Calculations on Hf₂Ti₃C₂N₃ [R3m, rhombohedral] with PW91 yield a density of states N(E) averaged over approximately EF ± 0.4 eV of 0.308 states/eV per atom. With LDA, we obtain for a neutral Pt-on-Si antisite in Mg2PtSi [P63/mmc] (32-atom cell) a density of states N(E) averaged over approximately EF ± 0.4 eV of 0.207 states/eV per atom.